| Crystal | Symmetry | System | Method | Remark | Result | measured |
|---|---|---|---|---|---|---|
| trigonal barium tetragermanate | P321, No. 150 | - | DD-r²SCANH with spin-orbit coupling | - | theoretical bandgap 6.92 eV | - |
| monoclinic Ca3PdV4(PO4)8 | C2/m, No. 12 | - | r²SCAN+U | the magnetic order is undecided | magnetic moment 0.04 μB/atom | - |
| triclinic Ge2TcSi21O48 | P1, No. 1 | (1 1 -1) surface | r2SCAN meta-GGA | - | surface formation energy 1.26 J m⁻² | - |
| rhombohedral Ta7V6 | R-3m, No. 166 | - | GGA-PBEsol | - | formation energy from the elements -0.04 eV/atom | - |
| hexagonal ZrTa2AlC2 | P63/mmc, No. 194 | - | r2SCAN meta-GGA | - | atomic volume 13.9 Å3/atom | - |
| orthorhombic CeIr3Si2 | Imma, No. 74 | - | r2SCAN meta-GGA | - | density 13.06 g cm⁻³; energy relative to the most stable decomposition products 27 meV per atom; atomization energy per atom 6.80 eV/atom; N(E_F) 0.53 per eV per atom | - |
| spinel LiTi2O4 | Fd-3m, No. 227 | - | r2SCAN meta-GGA | - | density 3.75 g cm⁻³; energy relative to the most stable decomposition products -11 meV per atom; atomization energy per atom 6.29 eV/atom; N(E_F) 0.28 per eV per atom | - |
| MnBe2Si | R3m | (10-14) surface | r2SCAN meta-GGA | - | surface formation energy 1.34 J m⁻² | - |
| Ag2ZnIn2S5 | Cm | interstitial O | r²SCAN, against HSE06's band edges | - | acceptor ionization energy ΔE_A from the valence band edge 0.72 eV; depth of the deepest CTL from the closest band edge 0.52 eV | - |
| cubic TiMnIr2 | Fm-3m, No. 225 | - | r2SCAN meta-GGA | - | formation energy from the elements -0.78 eV/atom | - |
| Na4Ge2Si3O12 | R-3c | - | r2SCAN meta-GGA | - | density 3.69 g cm⁻³; energy relative to the most stable decomposition products 24 meV per atom; atomization energy per atom 5.27 eV/atom | - |
| cubic SrBi3 | Pm-3m, No. 221 | (1 1 1) surface | r2SCAN meta-GGA | - | workfunction 3.74 eV | - |
| MgCdSi2As4 | I-4 | - | r2SCAN meta-GGA | - | bulk modulus 67 GPa | - |
| orthorhombic AuGa | Pnma, No. 62 | (0 1 1) surface | RPBE | - | DFT-RPBE CO adsorption energy -0.01 eV; DFT-RPBE COOH adsorption energy -0.21 eV; ΔE_CO* − ΔE_COOH* calculated with RPBE 0.20 eV | - |
| Ba24CrHf5O36 | P-1 | - | HSE06 hybrid DFT | - | theoretical bandgap 2.61 eV | - |
| trigonal Sc6Al2O | P-3m1, No. 164 | - | r2SCAN meta-GGA | the magnetic order is undecided | largest atomic magnetic moment 0.21 μB; μ_0M_s 0.20 T; Fermi-level spin polarization magnitude 17 % | - |
| alpha-trigermanium tetranitride | - | - | r2SCAN meta-GGA | - | density 5.24 g cm⁻³; energy relative to the most stable decomposition products -155 meV per atom; atomization energy per atom 4.56 eV/atom | density 5.25 g/cm³ (α) |
| monoclinic Ba2NbF8 | Cm, No. 8 | - | r2SCAN meta-GGA | - | largest atomic magnetic moment 0.49 μB; μ_0M_s 0.00 T; energetic preference for ferromagnetism over the lowest-lying alternative ordering -11 meV per magnetic atom | - |
| tetragonal SrMg2Ga2N4 | P4/m, No. 83 | - | HSE06 hybrid DFT | - | magnetic moment 0.00 μB/atom | - |
| beta1-Cu3Al | - | - | r2SCAN meta-GGA | - | atomic volume 12.1 Å3/atom | - |
| NaCu7P8N16 | I-4 | (100) surface | r2SCAN meta-GGA | - | workfunction 5.06 eV | - |
| LuInO3 | Ibca | - | HSE06 hybrid DFT | - | theoretical minimum direct band gap 3.60 eV; theoretical electronic band gap E_g with SOC included 3.59 eV | - |
| cubic In3SeS3 | I-43m, No. 217 | - | r2SCAN meta-GGA | - | bulk modulus 54 GPa | - |
| rhombohedral TlCo3S3 | R-3, No. 148 | no spin | r2SCAN meta-GGA | - | theoretical bandgap 0.00 eV | - |
| monoclinic La16Mo7O44(SeO4) | Cm, No. 8 | - | HSE06 hybrid DFT | - | formation energy from the elements -2.87 eV/atom | - |
| tetragonal Li2CdSiSe4 | I-4, No. 82 | (1 0 0) surface | band alignment in G0W0 (on r²SCAN's bands) | about 1.0 eV more on a face of like energy; a learned potential puts a cut that couldn't be used 0.10 J/m² lower | electron affinity from one-shot GW 2.96 eV; G0W0 driving force for oxygen evolution at pH 7 1.82 eV | - |
| cubic ScHfRu2 | Fm-3m, No. 225 | - | r2SCAN meta-GGA | - | bulk modulus 184 GPa | - |
| rhombohedral BiAl(BO3)2 | R-3, No. 148 | neutral missing O atom, O-rich | r2SCAN meta-GGA | - | defect formation energy 6.06 eV | - |
| orthorhombic InAlN2 | Pna21, No. 33 | Mg at an interstitial site | the study of a defect (r²SCAN, against HSE06's band edges) | - | ΔE_f of the defect at midgap under optimal growth conditions for its formation 2.15 eV; energy to form the interstitial from its elemental reservoir at a mid-gap Fermi level 0.74 eV | - |
| zinc-blende InAs | F-43m | interstitial Fe | r²SCAN+rVV10, against HSE06's band edges | - | depth of the deepest CTL from the closest band edge 0.02 eV | - |
| tetragonal Cs2K2TeO5 | P42/mnm, No. 136 | - | HSE06 hybrid DFT | - | theoretical minimum direct band gap 3.98 eV | - |
| triclinic rhenium ditelluride | P-1, No. 2 | Li-on-Re substitution | the study of a defect in HSE06 (with r²SCAN+rVV10's lattice and size correction) | - | HSE06 donor ionization energy 0.82 eV; E_A − E_VBM of the defect (HSE06) 0.23 eV; ionisation energy of the defect's deepest level with respect to the nearer band edge (HSE06) 0.23 eV | - |